First-principles data

r2SCAN predicts that an ordered alloy with antimony at a site fraction x = 1/16 on the silicon sublattice of Si (space group Fd-3m, cubic) (charge-neutral Si$_{15}$Sb cell with F-43m symmetry, under [111] uniaxial tensile stress, remaining stresses zero) has a distance between the Si-Si neighbours that the load stretches most (at 0% tensile strain) of 2.369 Å, a distance between the Si-Si neighbours that the load stretches most (at 1% tensile strain) of 2.382 Å, a distance between the Si-Si neighbours that the load stretches most (at 2.5% tensile strain) of 2.404 Å, a distance between the Si-Si neighbours that the load stretches most (at 5% tensile strain) of 2.446 Å, a distance between the Si-Si neighbours that the load stretches most (at 7.5% tensile strain) of 2.499 Å and a distance between the Si-Si neighbours that the load stretches most (at 10% tensile strain) of 2.563 Å.

r2SCAN gives CoSi$_2$ (space group Fm-3m, cubic) (fluorite structure, equibiaxial tensile strain in the (100) plane, relaxed along the plane normal) a distance between the Si-Si neighbours that the load stretches most (at 0% biaxial strain) of 2.656 Å, a distance between the Si-Si neighbours that the load stretches most (at 0.8% biaxial strain) of 2.678 Å, a distance between the Si-Si neighbours that the load stretches most (at 2% biaxial strain) of 2.709 Å, a distance between the Si-Si neighbours that the load stretches most (at 4% biaxial strain) of 2.763 Å, a distance between the Si-Si neighbours that the load stretches most (at 6% biaxial strain) of 2.816 Å and a distance between the Si-Si neighbours that the load stretches most (at 8% biaxial strain) of 2.869 Å.

r2SCAN predicts that WSi$_2$ (space group I4/mmm, tetragonal) (C11b crystal, stretched equibiaxially in the (110) plane, thickness unconstrained) has a distance between the Si-Si neighbours that the load stretches most (at 0% biaxial strain) of 2.628 Å, a distance between the Si-Si neighbours that the load stretches most (at 0.8% biaxial strain) of 2.651 Å, a distance between the Si-Si neighbours that the load stretches most (at 2% biaxial strain) of 2.686 Å, a distance between the Si-Si neighbours that the load stretches most (at 4% biaxial strain) of 2.746 Å, a distance between the Si-Si neighbours that the load stretches most (at 6% biaxial strain) of 2.808 Å and a distance between the Si-Si neighbours that the load stretches most (at 8% biaxial strain) of 2.870 Å.